DFT-r2SCAN gives interfacial Cr in the Cu(111)/N-TiN(111) coincidence interface (N-terminated TiN) (substituting for Cu 0.3 Å from the interface plane, one solute atom per 0.66 nm², matched at 4:3 surface cells, rotated by 30°, TiN strained by -2.4% and -2.4%) (remark: not checked against measurements; an idealized interface, with no sites tried inside the TiN; the two sides sheared, so it depends on the coverage) a segregation energy from a substitutional site in bulk Cu (negative if bound) of -1.14 eV.
binary-encounter-Bethe (BEB) theory on G0W0 levels//ωB97X-D3(BJ) predicts that gaseous SiMe(SiH3) (name: methyl(silyl)silicon) (remark: this method missed its lab check) has a peak total electron-impact ionization cross section of 12.3 Å².
PBEsol + Landauer transport predicts that Ta substituting for Ti at the (113) twin boundary in C54 TiSi2 (1.4 solute atoms per nm², with a the shortest axis and c the longest) (remark: the same calculation in r2SCAN missed its lab check on pure metals' clean boundaries; the solute hardly binds there; the solute's site lies off the boundary plane; may not be converged) has a specific resistance added to the clean boundary's of 0.090 fΩ m², a specific resistance of 1.75 fΩ m², a mean electron reflection probability of 51.2 % and a Landauer conductance per area of 0.2929 ×10¹⁵ S/m².
rev-vdW-DF2 gives SiI on Si-terminated NiSi2(111) with 15.6 preadsorbed Si atoms per nm² (1.15 nm² cell) (remark: the surface itself rearranges) a net Bader charge on the adsorbate of 0.00 e, a work function change on adsorption of -0.08 eV and a highest harmonic wavenumber of the adsorbate of 395 cm-1.
DFT-r2SCAN predicts that N_O + H near the interface of amorphous Al2O3 on amorphous InGa3Zn2O8 (0.2 Å into the amorphous InGa3Zn2O8 from interface 1) (remark: one site in one model; shallow levels aren't counted; the passivant doesn't stay bonded at the defect; includes a wider rearrangement of the stack; a more oxidized form may be more stable; its depth differs with its charge) has a stable charge with the Fermi level at the VBM of amorphous InGa3Zn2O8 of 6 e and a stable charge with the Fermi level at the CBM of amorphous InGa3Zn2O8 of 0.00 e.
r2SCAN ΔSCF on r2SCAN+rVV10 geometries predicts that a surface Co atom (bonded to 7 Si, and to In of the adsorbate; 0.6 Å below the adsorbate-free surface's top heavy atom) beside intact adsorbed InMe3 on uncovered (111) face of CoSi2 with a terminal silicon–cobalt–silicon trilayer (coverage 0.91 per nm²) (remark: its lab check passed, but had no case like this; its calibration, in a metal, may not carry over; at best metastable, as a reacted form is lower) has a core-level Co 2p3/2 binding energy (from the Fermi level, calibrated to one measured line) of 778.30 eV.
r2SCAN+rVV10 gives a gain peak (mostly the O-H stretch of hydrogen-bonded OH bonded to Si; the higher in wavenumber of 2 such) in the infrared difference spectrum (after less before, reacting groups only, field normal to the surface, 20 cm-1 line width) of the step Si-O-H* + HfCl4 → Si-O-HfCl3* + HCl (earlier: SiCl4 binds at O-H and loses Cl as HCl, then H2O replaces the grafted group's Cl with OH, releasing HCl (three times)) on α-cristobalite SiO2(101) with 4.9 single silanols per nm² (1.6 nm² cell) (remark: such values missed their lab check in r2SCAN+rVV10; the product may have lower forms) a harmonic wavenumber of 3568 cm-1.
DFT-r2SCAN predicts that Os on Cd's site in zinc-blende CdTe (F-43m) (net spin 0 μB at charge +2 and 1 μB at charge +1) (remark: such barriers missed their lab check, and real ones can be far lower) has a Marcus capture barrier (electron capture at charge +2) of 0.43 eV, a classical capture barrier from the configuration-coordinate curves (hole capture at charge +1) of 0.02 eV and a Marcus capture barrier (hole capture at charge +1) of 0.01 eV.
B3LYP-D4/C-PCM predicts that the earliest transition state on the aqueous H2O2 oxidation path of the Si-Si bond of the silicon cluster Si(SiH3)2(OH)-SiH3 (4 further explicit waters, etchant at 1 mol/L, multistep oxidation; at this point: Si-O forms and H transfer) has a Si-Si distance (bond to the leaving group) of 2.364 Å, a magnitude of the imaginary frequency of 306 cm-1, a Si-O distance (forming bond) of 2.055 Å and an angle between the forming bond and the bond to the leaving group of 84 degrees.
DFT-r2SCAN predicts that the P-4m2 phase of GaAlAs2 with zinc substituted for 3.12% of its gallium atoms (3.4×10²⁰ dopants per cm³) (ordered alloy, periodic array of neutral dopants, at the undoped r2SCAN lattice, no spin-orbit coupling) (remark: the same calculation in HSE06 missed its lab check) has a computed change in the band gap (undoped host with as many holes in jellium) of 0.007 eV, a rise of the absorption edge (undoped host with as many holes in jellium) of 0.173 eV, an optical effective mass (undoped host with as many holes in jellium) of 0.469 m_e and a unscreened plasma energy (undoped host with as many holes in jellium) of 1.00 eV.
r2SCAN+rVV10 gives initially bare α-Al2O3(0001), after replacing 2.9 O per nm² by S (1.37 nm² cell) (remark: a rebuilt layer, which a real surface needn't reach) a highest occupied level of the slab's upper half (relative to vacuum) of -6.46 eV and a lowest unoccupied level of the slab's upper half (relative to vacuum) of -3.37 eV.
DFT-HSE06 predicts that substitutional tungsten in cubic diamond (C) (charge +1, spin 1/2, about D2d symmetry, nucleus: C with 4 C at 1.53 to 1.55 Å, 4.38 Å from the atom with the most spin, mean of 8 alike) has an isotropic ¹³C hyperfine coupling a of 1.21 MHz, an axial ¹³C hyperfine coupling b (A∥ = a + 2b) of 0.23 MHz and a net spin on the atom (in its Voronoi cell) of 0.000 electrons.
DFT-r2SCAN predicts that Cl diffusion along the Σ7 (321)[-111] symmetric tilt grain boundary in fcc Cu (remark: this method missed its lab check) has an activation energy including any defect formation (along [-111]) of 0.98 eV and an activation energy including any defect formation (along [1-45]) of 0.98 eV.
RPBE ΔSCF on r2SCAN+rVV10 geometries gives a Co atom (bonded to 2 C, and to 4 Co of the surface) of intact adsorbed CoCp2 on clean (0001) surface of cobalt (coverage 1.19 per nm²) (remark: not checked against measurements; partly dissociated, with a bond stretched by over 18%; at best metastable, as a reacted form is lower; about the mean of a spin-split line; less sure for a transition metal in a compound) a core-level Co 2p3/2 binding-energy shift (relative to Co bonded to 7 C in gaseous CoCp(CO)2, after adding the adsorbate-free surface's work function) of -3.89 eV.
r2SCAN ΔSCF on r2SCAN+rVV10 geometries gives a C atom (bonded to 2 H and 2 C, and to Ru of the surface) of intact adsorbed CpH on clean (0001) surface of ruthenium (coverage 0.99 per nm²) (remark: not checked against measurements) a core-level C 1s binding-energy shift (relative to C bonded to 2 H and 2 C in gaseous CpH, after adding the adsorbate-free surface's work function) of -1.11 eV, an initial-state part of the C 1s shift (relative to C bonded to 2 H and 2 C in gaseous CpH, after adding the adsorbate-free surface's work function) of 1.90 eV and a final-state (screening) part of the C 1s shift (relative to C bonded to 2 H and 2 C in gaseous CpH, after adding the adsorbate-free surface's work function) of -3.01 eV.
r2SCAN+rVV10 gives the reaction Al(CH3)3(g) + NH2* → NH(Al(CH3)2)* + CH4(g) (exchange with a surface group; the two bonds swap partners) at a surface Al atom on otherwise hydrogen-covered AlN(0001) surface (H on three top atoms in four, a neighbouring Al bears H, 1.00 nm² cell) (remark: not checked against measurements; the surface rearranged as it relaxed) an adsorption energy before reaction (negative if bound) of -1.84 eV.
DFT-r2SCAN gives the silver interstitial in rhombohedral AlF3 a Bader charge of the Ag atom (defect charge +2) of 1.33 e and a Bader charge of the Ag atom (defect charge +1) of 0.79 e.
HSE06 ΔSCF on r2SCAN geometries gives a metal with a share of the trapped electrons at an O vacancy holding one H (charge -1; with two electrons trapped on metals) in InGaZnO4 (amorphous, quench rate = 3 K/ps) (remark: not checked against measurements; a learned potential made the glass; most sites may ionize in a larger cell; most sites are probably less stable than at charge +1) a scatter (1σ) of the core-level Zn 2p binding-energy shift (over 9 sites where that is Zn) of 0.19 eV.
transition-state theory on r2SCAN+rVV10 with PBEsol's prefactor predicts that a single Co adatom at a close-packed step on the Ta(110) surface (remark: this method missed its lab check on barriers; functionals disagree on its spin; the slab's magnetism may be an artefact) has a rate per path of hopping along the step's foot (25 °C) of 53000 s⁻¹, a rate per path of hopping along the step's foot (100 °C) of 1.9e+06 s⁻¹, a rate per path of hopping along the step's foot (250 °C) of 1.1e+08 s⁻¹ and a rate per path of hopping along the step's foot (400 °C) of 1e+09 s⁻¹.
r2SCAN+rVV10 gives NH2 adsorbed on Si(111), with one F on each top Si atom (coverage 0.87 per nm², intact) (remark: an idealized termination) a deformation energy of the surface of 1.53 eV, a deformation energy of the adsorbate of 0.02 eV, an interaction energy of the deformed adsorbate and surface of -3.42 eV, a nonlocal dispersion term of the adsorption energy of -0.15 eV, a zero-point energy change on adsorption of 0.21 eV and a highest harmonic wavenumber of the adsorbate of 3470 cm-1.
RPBE//rev-vdW-DF2 predicts that adsorbed O2 on Ir(111) (cyclopentadienyl precoverage 1.9 nm⁻²) (1.61 nm² cell) (remark: the same calculation in rev-vdW-DF2 missed its lab check on clean surfaces; an adsorbed state may be short-lived; the layer has a lower arrangement that the search missed) has an adsorption energy (negative if bound) of -0.92 eV.
r2SCAN with a full core hole gives an O atom (neighbours Zn at 1.97 Å (which has 4 O), Zn at 1.99 Å (4 O), In at 2.07 Å (5 O), In at 2.20 Å (6 O)) in a-InGaZnO (In:Ga:Zn = 5:1:3) (defect-free, quenched sample 6, 1 eV broadening, energy scale calibrated to ZnO's measured peak) (remark: such values missed their lab check; a learned potential made the glass) an onset of the O K-edge absorption (where the cross-section reaches 0.25 Mb) of 532.08 eV, a centroid of the O K-edge absorption (over 528 to 548 eV) of 538.40 eV, a peak energy of the O K-edge absorption (1st of 2 peaks) of 535.4 eV and a peak energy of the O K-edge absorption (2nd of 2 peaks) of 537.7 eV.
rev-vdW-DF2 predicts that solid Y(C12H24N3)3 (C12H24N3 has SMILES CC(C)N=C([N-]C(C)C)N1CCCCC1) (molecular crystal, space group P-1, 2 formula units per primitive cell, hypothetical packing copied from the Ce analogue) has a density of 1.176 g/cm³.
rev-vdW-DF2 gives a bilayer of PtSSe (S-Pt-Se from the bottom) on GaS midway between AbbA BaC and AbbA CbA stacking (sites lettered from the bottom, anions in capitals, strained to a common lattice) (remark: not checked against measurements; sensitive to the choice of valence shells) an energy relative to AbbA BaC stacking of 11.70 meV per unit cell and an interlayer spacing between the facing atomic planes of 3.092 Å.